Simulation summary

Compound  Case  Functional  Distance between the antimony solute and its closest nickel neighbor [Å]  Distance between the antimony solute and its closest silicon neighbor [Å]  Bader partial charge of the Sb impurity atom [e]  Voronoi cell volume of the Sb solute [Å³]
Sb on the Si sublattice at the Σ3 (111)[1$\bar{1}$0] symmetric tilt GB of CaF2-type NiSi$_2$  most stable site, one solute atom per 0.88 nm²  DFT-r2SCAN  2.51  2.52  0.17  21.3